First-principles data

formula  symmetry  theory  result
GaInNAs  Pm, #6  SevenNet-l3i5 (machine-learned potential)  E_f 0.0 eV/atom
CdSnSeTe  R3m, #160  DFT-PBEsol  cell volume per atom 27 A^3/atom